First-principles data

Calculations on dissolved Ni in Ti [P63/mmc] with PBEsol on r²SCAN geometries (remark: the same calculation in r2SCAN missed its lab check) yield an activation energy for interstitial diffusion at equilibrium, referenced to the most stable site of 1.35 eV.

Calculations on dissolved Ge in Ti5Si3 [P63/mcm] (rich limits set by the pure elements or spontaneous vacancies, ignoring other compounds) with PBEsol on r²SCAN geometries (remark: not checked against measurements) yield an equilibrium Ea for interstitial diffusion from the ground-state site, Ti-rich of 4.17 eV and an equilibrium Ea for interstitial diffusion from the ground-state site, Si-rich of 2.47 eV.

Calculations on Nb dissolved in molybdenum disilicide (MoSi2) [I4/mmm] (rich limits set by the pure elements or spontaneous vacancies, ignoring other compounds) with RPBE on r²SCAN geometries (remark: not checked against measurements; may not be converged with the cell's size; this route is in doubt) yield an equilibrium Ea for interstitial diffusion from the ground-state site, Mo-rich of 8.18 eV and an equilibrium Ea for interstitial diffusion from the ground-state site, Si-rich of 9.56 eV.

With PBEsol on r²SCAN geometries, we obtain for Fe dissolved in zirconium disilicide (ZrSi2) [Cmcm] (rich limits set by the pure elements or spontaneous vacancies, ignoring other compounds) (remark: not checked against measurements) an equilibrium Ea for interstitial diffusion from the ground-state site, Zr-rich of 4.01 eV and an equilibrium Ea for interstitial diffusion from the ground-state site, Si-rich of 4.01 eV.